DFT results

Calculations on the tetragonal manganese disilicide (001) surface (I4/mmm) (3.7 Å thick) with SevenNet-0 (machine-learned potential) yield a surface energy per unit area of 1.35 J/m2.

Calculations on the hexagonal MgAlB4 (11-20) surface (P6/mmm) (4.5 Å thick) with DFT (r2SCAN) yield a surface energy per unit area of 2.65 J/m2.

With PET-OMat-S (machine-learned potential), we obtain for the tetragonal HfZr3CN3 (110) surface (P4mm) (6.9 Å thick) a surface energy per unit area of 1.26 J/m2.

With DFT (r2SCAN), we obtain for the (100) surface of SbTeSe (C2/m) (12.5 Å film) a surface energy per unit area of 0.23 J/m2.

With DFT (r2SCAN), we obtain for the rhombohedral SrMgPdAg (11-20) surface (R3m) (11.5 Å thick) a surface energy per unit area of 0.83 J/m2.

Calculations on the orthorhombic La3Cu (100) surface (Imm2) (9.0 Å thick) with DFT-PBEsol yield a surface energy per unit area of 0.99 J/m2.

With PET-OMat-S (machine-learned potential), we obtain for the monoclinic V3W6Cr2 (110) surface (C2/m) (4.2 Å thick) a surface energy per unit area of 3.03 J/m2.

With DFT-PBEsol, we obtain for the hexagonal LaC8 (10-11) surface (P6/mmm) (12.7 Å thick) a surface energy per unit area of 1.61 J/m2.

With HISS, we obtain for the (100) surface of TaPd3 (Pmmn) (4.5 Å film) (remark: doubtful: it includes the strain energy of another functional's geometry) a surface energy per unit area of 1.88 J/m2.

Calculations on the tetragonal Mg2Ru2P (100) surface (P4/mbm) (9.0 Å thick) with hybrid DFT (HSE06) (remark: doubtful: it includes the strain energy of another functional's geometry) yield a surface energy per unit area of 1.92 J/m2.

Calculations on the cubic Ti2NbIn (110) surface (Fm-3m) (9.2 Å thick) with DFT (LDA) (remark: doubtful: it includes the strain energy of another functional's geometry) yield a surface energy per unit area of 2.11 J/m2.

Calculations on the tetragonal ScZrS (100) surface (P4/nmm) (3.6 Å thick) with DFT (r2SCAN) yield a surface energy per unit area of 1.42 J/m2.

With DFT-PBEsol, we obtain for the (001) surface of Pt5Ni4 (C2/m) (7.6 Å film) a surface energy per unit area of 2.32 J/m2.

With rMS-RPBEl, we obtain for the tetragonal Ca5Mg (110) surface (P4/mmm) (5.6 Å thick) (remark: doubtful: it includes the strain energy of another functional's geometry) a surface energy per unit area of 0.46 J/m2.

Calculations on the (0001) surface of Sc2Pd2Sn (R-3m) (4.9 Å film) with hybrid DFT (HSE06) (remark: doubtful: it includes the strain energy of another functional's geometry) yield a surface energy per unit area of 1.33 J/m2.

Calculations on the monoclinic tungsten diphosphide (110) surface (8.7 Å thick) with PET-OMat-S (machine-learned potential) yield a surface energy per unit area of 1.30 J/m2.

With hybrid DFT (HSE06), we obtain for the tetragonal Ag7Cu3 (110) surface (P4mm) (8.0 Å thick) (remark: doubtful: it includes the strain energy of another functional's geometry) a surface energy per unit area of 0.93 J/m2.

With DFT (r2SCAN), we obtain for the trigonal Pd2In3 (11-20) surface (P-3m1) (9.1 Å thick) a surface energy per unit area of 0.92 J/m2.

With vdW-DF-cx, we obtain for the cubic LiMoOsAl (110) surface (F-43m) (6.4 Å thick) (remark: doubtful: it includes the strain energy of another functional's geometry) a surface energy per unit area of 2.72 J/m2.

Calculations on the orthorhombic Ti5Si (100) surface (Cmmm) (9.8 Å thick) with DFT-PBEsol yield a surface energy per unit area of 1.89 J/m2.

With PET-OMat-S (machine-learned potential), we obtain for the monoclinic ordered In0.6Ga0.4P0.6Sb0.4 (010) surface (Cm) (6.3 Å thick) a surface energy per unit area of 0.47 J/m2.

With DFT (r2SCAN), we obtain for the orthorhombic BaPtBi3 (010) surface (Pmn21) (6.5 Å thick) a surface energy per unit area of 0.29 J/m2.

With optB88-vdW, we obtain for the (10-10) surface of Cs3F2Cl (P-3m1) (11.4 Å film) (remark: doubtful: it includes the strain energy of another functional's geometry) a surface energy per unit area of 0.47 J/m2.

With PET-MAD-S 1.6 (machine-learned potential), we obtain for the cubic NbVMo2 (110) surface (Fm-3m) (4.4 Å thick) a surface energy per unit area of 2.56 J/m2.

With hybrid DFT (HSE06), we obtain for the rhombohedral InAl2B2As5 (11-20) surface (R3m) (5.7 Å thick) (remark: doubtful: it includes the strain energy of another functional's geometry) a surface energy per unit area of 0.39 J/m2.

Calculations on the (010) surface of Ta2Ti3C5 (Immm) (8.7 Å film) with DFT-PBEsol yield a surface energy per unit area of 1.83 J/m2.

Calculations on the monoclinic ordered Ti2In0.5Ga0.5 (100) surface (C2/m) (13.5 Å thick) with SevenNet-0 (machine-learned potential) yield a surface energy per unit area of 1.98 J/m2.

With DFT (LDA), we obtain for the orthorhombic Ga5Ge (010) surface (Cmmm) (17.9 Å thick) (remark: doubtful: it includes the strain energy of another functional's geometry) a surface energy per unit area of 0.81 J/m2.

Calculations on the trigonal Pt3Bi4Te2 (10-10) surface (P31m) (12.2 Å thick) with PET-OMat-S (machine-learned potential) yield a surface energy per unit area of 0.49 J/m2.

Calculations on the (001) surface of Ti6C2O (P42/mnm) (18.3 Å film) with rMS-RPBEl (remark: doubtful: it includes the strain energy of another functional's geometry) yield a surface energy per unit area of 3.11 J/m2.

With DFT (LDA), we obtain for the cubic polonium (311) surface (Pm-3m) (8.0 Å thick) (remark: doubtful: it includes the strain energy of another functional's geometry) a surface energy per unit area of 0.38 J/m2.

With r²SCAN+rVV10, we obtain for the tetragonal SrNiGe3 (100) surface (I4mm) (6.5 Å thick) a surface energy per unit area of 1.01 J/m2.